Calculated properties

r2SCAN on HSE06 geometries run on m-HfO2, (Al_Hf–La_Hf) defect complex, charge -1, spin 1/2, about C1 symmetry, nucleus: O with 1 O at 2.11 Å and 3 Hf at 2.12 to 2.15 Å, 2.11 Å from the atom with the most spin (remark: this charge is never the stable one; in a test radical the isotropic part was over 25% off the all-electron value) finished: ¹⁷O A_iso = -96.8 MHz, ¹⁷O anisotropic hfi parameter (A∥ − a)/2 = -76.9 MHz
r2SCAN on HSE06 geometries run on anatase TiO2, Sc_Ti center, charge 0, spin 1/2, about C2v symmetry, nucleus: O with 3 Ti at 1.92 to 2.00 Å, 2.69 Å from the atom with the most spin, mean of 4 alike (remark: a lower, rearranged state exists; in a test radical the isotropic part was over 25% off the all-electron value) finished: ¹⁷O A_iso = -11.8 MHz, ¹⁷O anisotropic hfi parameter (A∥ − a)/2 = -8.55 MHz
HSE06 hybrid DFT run on MgO (space group Fm-3m), Li on Mg's site next to a vacancy of O, charge 0, spin 1/2, about C4v symmetry, nucleus: O with 6 Mg at 2.09 to 2.11 Å, 6.33 Å from the atom with the most spin, mean of 4 alike finished: ¹⁷O A_iso = -1.19 MHz, ¹⁷O anisotropic hfi parameter (A∥ − a)/2 = -0.12 MHz, e²qQ/h for ¹⁷O = -0.07 MHz, spin density integrated over the atom's Voronoi cell = 0.001 electrons
PBEsol on HSE06 geometries run on alpha-Al2O3, Ir_Al center, charge +2, spin 1, about C1 symmetry, nucleus: O with 1 Ir at 1.87 Å and 3 Al at 1.92 to 2.12 Å, 1.87 Å from the atom with the most spin finished: ¹⁷O A_iso = -4.59 MHz, ¹⁷O anisotropic hfi parameter (A∥ − a)/2 = 10.5 MHz, e²qQ/h for ¹⁷O = -3.37 MHz, spin density integrated over the atom's Voronoi cell = 0.259 electrons
r2SCAN on HSE06 geometries run on beta-Ga2O3 (space group #12), S_O center, charge +3, spin 1/2, on the O site with 3 Ga at a mean 1.91 Å, about C1 symmetry, nucleus: O with 3 Ga at 1.80 to 1.95 Å, 2.96 Å from the atom with the most spin (remark: this charge is never the stable one; in a test radical the isotropic part was over 25% off the all-electron value) finished: ¹⁷O A_iso = -8.41 MHz, ¹⁷O anisotropic hfi parameter (A∥ − a)/2 = -7.34 MHz
HSE06 hybrid DFT run on monoclinic ZrO2, (Ge_Zr–Ge_Zr) defect complex, charge -1, spin 1/2, about C1 symmetry, nucleus: O with 3 Zr at 2.13 to 2.18 Å, 2.54 Å from the atom with the most spin (remark: this charge is never the stable one) finished: ¹⁷O A_iso = -72.7 MHz, ¹⁷O anisotropic hfi parameter (A∥ − a)/2 = -12.8 MHz, e²qQ/h for ¹⁷O = -0.58 MHz, η_EFG = 0.08, spin density integrated over the atom's Voronoi cell = 0.093 electrons, atomic s spin population ρs (PAW sphere) = 0.009 electrons
HSE06 hybrid DFT run on alpha-quartz GeO2, (N_O–N_O) defect complex, charge +1, spin 1/2, about C1 symmetry, nucleus: O with 2 Ge at 1.73 to 1.75 Å, 2.72 Å from the atom with the most spin finished: ¹⁷O A_iso = -19.9 MHz, ¹⁷O anisotropic hfi parameter (A∥ − a)/2 = -1.99 MHz, e²qQ/h for ¹⁷O = -7.61 MHz, η_EFG = 0.53, spin density integrated over the atom's Voronoi cell = 0.013 electrons, atomic s spin population ρs (PAW sphere) = 0.002 electrons
DD-PBE0 on HSE06 geometries run on ordered Hf0.5Zr0.5O2 (space group #7), Fe_Hf center, polar orthorhombic phase, Hf and Zr in alternate (001) planes, charge +1, spin 5/2, about C1 symmetry, nucleus: O with 2 Hf at 2.02 to 2.21 Å and 1 Zr at 2.16 Å, 4.0 Å from the atom with the most spin (remark: a lower, rearranged state exists) finished: ¹⁷O A_iso = -2.75 MHz, ¹⁷O anisotropic hfi parameter (A∥ − a)/2 = -2.87 MHz, e²qQ/h for ¹⁷O = 1.86 MHz, spin density integrated over the atom's Voronoi cell = 0.079 electrons
PBEsol on HSE06 geometries run on α-quartz SiO2 (space group #154), (N_O–Li_i) defect complex, charge -1, spin 1/2, about C1 symmetry, nucleus: O with 2 Si at 1.62 to 1.71 Å, 1.71 Å from the atom with the most spin (remark: this charge is never the stable one) finished: ¹⁷O A_iso = -116 MHz, ¹⁷O anisotropic hfi parameter (A∥ − a)/2 = -21.4 MHz, e²qQ/h for ¹⁷O = -3.56 MHz, spin density integrated over the atom's Voronoi cell = 0.144 electrons
HSE06 hybrid DFT run on ZnO, Pd_Zn center, charge +2, spin 1, about C3v symmetry, nucleus: O with 4 Zn at 1.94 to 1.98 Å, 4.97 Å from the atom with the most spin, mean of 6 alike finished: ¹⁷O A_iso = -1.34 MHz, ¹⁷O anisotropic hfi parameter (A∥ − a)/2 = -1.15 MHz, e²qQ/h for ¹⁷O = -0.39 MHz, η_EFG = 0.32, spin density integrated over the atom's Voronoi cell = 0.012 electrons, p-projected spin magnetization within the atom's PAW sphere = 0.011 electrons
HSE06 hybrid DFT run on HfSiO4 (space group I41/amd), La on Hf's site next to P on Si's site, charge -1, spin 1/2, about C1 symmetry, nucleus: O with 1 P at 1.67 Å and 2 Hf at 2.07 to 2.21 Å, 1.67 Å from the atom with the most spin (remark: this charge is never the stable one) finished: ¹⁷O A_iso = -136 MHz, ¹⁷O anisotropic hfi parameter (A∥ − a)/2 = -26.7 MHz, e²qQ/h for ¹⁷O = -4.07 MHz, η_EFG = 0.24, spin density integrated over the atom's Voronoi cell = 0.164 electrons, atomic s spin population ρs (PAW sphere) = 0.015 electrons